Computed values

Task: estimate the DFT-PBEsol result for a neutral Sn-on-Ge antisite in ordered Sn0.5Ge0.5O2 (Pnc2) (24-atom cell).
Answer: average nearest-neighbor outward relaxation at the defect site 0.115 Å and max. displacement of host atoms 0.142 Å

Q: What does DFT (LDA) give for an atomically thin sheet of cadmium chloride (R-3m) (2 layers)?
A: The CBM depth below vacuum is 4.60 eV.

Q: What does DFT-PBEsol give for the (10-10) surface of HfMoP (P-62m) (6.0 Å film)?
A: The calculated band-gap energy is 0.00 eV.

Measurements on bulk Y2O3 (Ia-3) find a band gap of 5.6 eV (approximate).
Task: estimate the HSE06@PBE result for the (0001) surface of yttrium oxide (R-3c) (5.0 Å film).
Answer: calculated band-gap energy 3.47 eV

Measurements on undoped AlN (2H, P63mc) find a band gap of 6.2 eV (300 K).
Task: estimate the HSE06@PBE result for a neutral Al vacancy in aluminum nitride (under -1.5% of biaxial strain in the (0001) plane, 36-atom cell).
Answer: calculated max. energy gap near EF 3.167 eV, calculated HOMO-LUMO gap 0.895 eV and largest local spin magnetic moment μ_spin 0.221 μB

Measurements on SnO2 (P42/mnm) find a band gap of 3.6 eV (n-type).
Q: What does revTPSS give for the (100) surface of rutile tin dioxide (P42/mnm) (12.1 Å film)?
A: The calculated band-gap energy is 1.69 eV.

Q: What does DFT-PBEsol give for the (100) surface of BaAl4 (I4/mmm) (13.6 Å film)?
A: The E_surf is 0.89 J m-2.

Q: What does DFT-r2SCAN give for the (010) surface of HfVO4 (Cmmm) (13.2 Å film)?
A: The nearest-neighbor distance averaged over all atoms is 1.921 Å, the vertical distance between the film's topmost and bottommost nuclei is 12.40 Å and the shortest nearest-neighbor distance is 1.821 Å.

Q: What does DFT-r2SCAN give for orthorhombic ditungsten carbide?
A: The cell volume per atom is 12.4 A^3/atom.

Q: What does DFT (LDA) give for the (001) surface of Ni2CuSn (Cmcm) (8.6 Å film) (remark: doubtful: it includes the strain energy of another functional's geometry)?
A: The E_surf is 1.61 J m-2.

Task: estimate the PET-OMAD-S (machine-learned potential) result for the (001) surface of CdSe (Fm-3m) (17.2 Å film).
Answer: E_surf 0.29 J m-2

Q: What does DFT-PBE give for the (0001) surface of D019 trititanium aluminide (11.5 Å film)?
A: The WF is 4.32 eV.

Q: What does DFT-PBE give for the (110) surface of Ba2CaOsO6 (Fm-3m) (6.0 Å film)?
A: The largest local spin magnetic moment μ_spin is 0.724 μB.

Q: What does DFT-PBE give for a neutral Cu interstitial in silicon carbide (Imm2) (30-atom cell)?
A: The max. displacement of host atoms is 1.171 Å.

Q: What does rev-vdW-DF2 give for a Te substitutional on S (next to 3 Ta) in TaMoS4 (P-6m2) (1 in 16)?
A: The a is 3.256 Å, the lattice parameter c is 12.61 Å, the mean distance between the dopant and its 3 nearest neighbours is 2.795 Å and the volume change per atom is 3.477 %.

Task: estimate the SevenNet-l3i5 (machine-learned potential) result for the (001) surface of LiGaO2 (I41/amd) (10.7 Å film).
Answer: E_surf 0.99 J m-2

As measured, Ta3B2 (P4/mbm) has a density of 15 g/cm³ (X-ray) and a = 6.184 Å (U3Si2 type).
Task: estimate the DFT-PBE result for Ta3B2 (P4/mbm).
Answer: volumetric mass density 14.74 g/cc, nearest-neighbor distance averaged over all atoms 2.248 Å, a 6.208 Å, lattice parameter c 3.301 Å and avg. distance from Ta to its 6 NNs 2.523 Å

Q: What does DFT-PBE give for the (11-20) surface of ZnHgTe2 (R3m) (6.8 Å film)?
A: The CBM depth below vacuum is 4.08 eV.

Q: What does PBE+D3(BJ) give for the (11-20) surface of Ga2TeSe (R-3m) (5.9 Å film) (remark: doubtful)?
A: The DOS near EF (about ±0.2 eV) is 0.490 states/eV per atom.

Task: estimate the DFT-PBE result for a neutral Pb vacancy (site 2 of 2) in Pb3ZrTi2O9 (Pmm2) (30-atom cell).
Answer: calculated max. energy gap near EF 1.686 eV and calculated HOMO-LUMO gap 1.027 eV

Task: estimate the DFT-r2SCAN result for a neutral Sn-on-Au antisite in delta-AuSn (32-atom cell).
Answer: DOS near EF (about ±0.4 eV) 0.365 states/eV per atom

Q: What does DFT-PBEsol give for WMoSi4 (Cmmm)?
A: The calculated band-gap energy is 0.00 eV.

Task: estimate the DFT-r2SCAN result for the (110) surface of beta-lutetium pyrosilicate (5.3 Å film).
Answer: CBM depth below vacuum 2.56 eV

Task: estimate the r2SCAN+rVV10 result for the (101) surface of Ba3Sc2O6 (I4/mmm) (8.1 Å film).
Answer: CBM depth below vacuum 1.24 eV

Task: estimate the DFT-PBEsol result for the (100) surface of γ-TiCu (7.8 Å film).
Answer: WF 3.63 eV

Q: What does optB88-vdW give for a (11-20)-oriented film of KO3Br (about 12 Å thick, with Se for the outermost O)?
A: The calculated minimum direct energy gap is 2.279 eV.

Q: What does PBE0@PBE give for an atomically thin sheet of ordered Al0.5Ga0.5Cl3 (C2) (1 layer)?
A: The ionization potential is 9.28 eV.

Task: estimate the r2SCAN+D3(BJ) result for an atomically thin sheet of ordered InTe0.25Se0.5S0.25 (Cm) (2 layers).
Answer: calculated minimum direct energy gap 1.442 eV

Task: estimate the DFT-PBE result for the (0001) surface of hexagonal diamond silicon (P63/mmc) (15.9 Å film, hydrogen-capped).
Answer: ionization potential 4.52 eV

Q: What does DFT-PBE give for Zn substituting for Si in MnP-type PdSi (Pnma) (1 in 16)?
A: The ΔE_sub is -0.24 eV.

Task: estimate the DFT-PBE result for a neutral Fe vacancy in FeTeSe (Pmn21) (24-atom cell).
Answer: average nearest-neighbor outward relaxation at the defect site 0.046 Å and max. displacement of host atoms 0.133 Å

Task: estimate the PBE+D3(BJ) result for a P substitutional on S (site 3 of 4) in Ta2CuS4 (P3m1) (1 in 16).
Answer: a 3.331 Å, lattice parameter c 12.50 Å, mean distance between the dopant and its 3 nearest neighbours 2.454 Å and volume change per atom -0.065 %